Zr at the Σ11 (332)[1-10] STGB in bcc Mo, Γ = 1/0.93 atoms/nm² by DFT-PBEsol (remark: the same calculation in r2SCAN missed its lab check) -> minimum segregation energy over all sites, relative to a substitutional site in bulk Mo (negative if bound) -0.73 eV